First-principles data

Calculations on WRu3CoSi5 (P4mm) (+2.4% biaxial strain in the (001) plane) with r2SCAN meta-GGA yield a DOS within ~0.2 eV of EF of 0.456 states/eV per atom, an energy relative to the unstrained structure of 19.00 meV/atom and a mean in-plane stress σ∥ (positive = tensile) of 10.40 GPa.
Calculations on MnBi2AlO6 (R3) with PBEsol+SOC yield a DOS within ~0.2 eV of EF of 0.305 states/eV per atom, a max. atomic spin moment ms of 3.553 μB and a highest atom-resolved orbital moment mL in absolute value of 0.016 μB.
With rVV10, we obtain for FeRh4ZnCd2 (P4/mmm) (on the lattice of FeRh4ZnIn2) a DOS within ~0.2 eV of EF of 0.749 states/eV per atom, a spin polarization around the Fermi energy of 1.30 %, a max. atomic spin moment ms of 3.265 μB, a magnetocrystalline anisotropy per atom (positive favours an easy axis over an easy plane) of -0.036 meV/atom, a magnetocrystalline anisotropy energy per unit volume (positive values favor an easy axis) of -0.373 MJ/m³ and a mL (most magnetic element) of 0.097 μB.
Calculations on MgCoIrSn (F-43m) with DFT-LDA yield a DOS within ~0.2 eV of EF of 0.564 states/eV per atom, a mean magnitude of the group velocity on the Fermi surface of 3.220 10⁵ m/s, a spin polarization around the Fermi energy of 12.56 % and a max. atomic spin moment ms of 0.128 μB.
Calculations on Sc3InO (Pm-3m) (+0.5% axial strain in the [111] direction) with OFR2 yield a DOS within ~0.2 eV of EF of 0.663 states/eV per atom, an energy relative to the unstrained structure of 0.200 meV/atom and a σ (uniaxial, tension positive) of 0.868 GPa.
Calculations on PbZn4S3Se2 (I4mm) with HSE06 hybrid DFT yield a DOS within ~0.2 eV of EF of 0.061 states/eV per atom.
With WC, we obtain for VRh (Cmmm) a DOS within ~0.2 eV of EF of 0.779 states/eV per atom and a mean magnitude of the group velocity on the Fermi surface of 2.680 10⁵ m/s.
With AM05, we obtain for MgHfTe2 (P6_3/mmc) a DOS within ~0.2 eV of EF of 0.074 states/eV per atom.
Calculations on La2TiZnAs2O2 (P-4m2) (+0.75% axial strain in the [100] direction) with DFT (PBEsol) yield a DOS within ~0.2 eV of EF of 0.533 states/eV per atom, an energy relative to the unstrained structure of 0.446 meV/atom and a σ (uniaxial, tension positive) of 0.964 GPa.
With WC, we obtain for CuRhAl4 (Cmmm) a DOS within ~0.2 eV of EF of 0.117 states/eV per atom.
Calculations on Ag3C (P6322) (on the lattice of Pd3C) with rSCAN yield a DOS within ~0.2 eV of EF of 0.602 states/eV per atom.
With r2SCAN+rVV10, we obtain for CoNi3Sn2 (P-3m1) (-3.6% biaxial strain in the (0001) plane, other dimensions held) a DOS within ~0.2 eV of EF of 0.600 states/eV per atom.
Calculations on InB4P3Sb2 (R3m) (with the lattice vectors of InB4P3As2) with r2SCAN+rVV10 yield a DOS within ~0.2 eV of EF of 0.174 states/eV per atom.
With r2SCAN meta-GGA, we obtain for La4BiTe3 (Cmmm) a DOS within ~0.2 eV of EF of 0.572 states/eV per atom.
Calculations on Zr2Ni4ZnAl (P-3m1) with DFT-LDA yield a DOS within ~0.2 eV of EF of 0.694 states/eV per atom.
Calculations on VPt2S6 (P-3m1) with TPSS yield a DOS within ~0.2 eV of EF of 0.281 states/eV per atom, a spin polarization around the Fermi energy of 70.90 % and a max. atomic spin moment ms of 1.228 μB.
Calculations on Hf2Ni2Au (P4/mbm) with SG4 yield a DOS within ~0.2 eV of EF of 0.537 states/eV per atom.
Calculations on Sr2Pd3Sb4 (P-4m2) (with the lattice vectors of Sr2Ni3Sb4) with r2SCAN meta-GGA yield a DOS within ~0.2 eV of EF of 0.331 states/eV per atom.
With DFT (PBEsol), we obtain for PbZnTe2 (P3m1) (with the lattice vectors of HgZnTe2) a DOS within ~0.2 eV of EF of 0.142 states/eV per atom.
With optPBE-vdW, we obtain for Rh2In3 (P-3m1) a DOS within ~0.2 eV of EF of 0.640 states/eV per atom.
With vdW-DF-C09, we obtain for NiAg6 (R-3m) (with the lattice vectors of PdAg6) a DOS within ~0.2 eV of EF of 0.395 states/eV per atom.
With mBEEF, we obtain for HfTe2 (P63mc) (+0.8% biaxial strain in the (0001) plane) a DOS within ~0.2 eV of EF of 0.181 states/eV per atom.
With r2SCAN meta-GGA, we obtain for NbRh2Al5 (Cm) a DOS within ~0.2 eV of EF of 0.303 states/eV per atom.
Calculations on ordered Sn2CTe0.5Se0.5 (P-6m2) (3 GPa) with rMS-RPBEl yield a DOS within ~0.2 eV of EF of 0.384 states/eV per atom.
With WC, we obtain for VPd3 (Pm-3m) (+4.5% uniaxial strain along [001]) a DOS within ~0.2 eV of EF of 1.222 states/eV per atom, a mean magnitude of the group velocity on the Fermi surface of 2.095 10⁵ m/s, a spin polarization around the Fermi energy of 85.59 % and a max. atomic spin moment ms of 1.347 μB.
With r2SCAN meta-GGA, we obtain for TaNbN (Cm) (under biaxial strain of +0.75% in the (001) plane) a DOS within ~0.2 eV of EF of 0.343 states/eV per atom and a mean in-plane stress σ∥ (positive = tensile) of 3.589 GPa.
With r2SCAN meta-GGA, we obtain for CrNi2Te4 (C2/m) a DOS within ~0.2 eV of EF of 0.554 states/eV per atom, a spin polarization around the Fermi energy of -1.84 % and a max. atomic spin moment ms of 2.961 μB.
With HSE12s, we obtain for LaMgAl4 (F-43m) a DOS within ~0.2 eV of EF of 0.844 states/eV per atom.
Calculations on Ca2YS3 (P-3m1) with TM yield a DOS within ~0.2 eV of EF of 0.221 states/eV per atom.
With r2SCAN meta-GGA, we obtain for BaBi2 (C2/m) (remark: doubtful) a DOS within ~0.2 eV of EF of 0.392 states/eV per atom.
Calculations on Pd2Sn3 (P-3m1) (with the lattice vectors of Pd2In3) with DFT-LDA yield a DOS within ~0.2 eV of EF of 0.448 states/eV per atom.
Calculations on 1T-NbS2 (P-3m1) (+1.2% axial strain in the [1-100] direction) with r2SCAN+D3(BJ) yield a DOS within ~0.2 eV of EF of 0.611 states/eV per atom, a mean magnitude of the group velocity on the Fermi surface of 4.485 10⁵ m/s, an energy relative to the unstrained structure of 1.166 meV/atom and a σ (uniaxial, tension positive) of 1.726 GPa.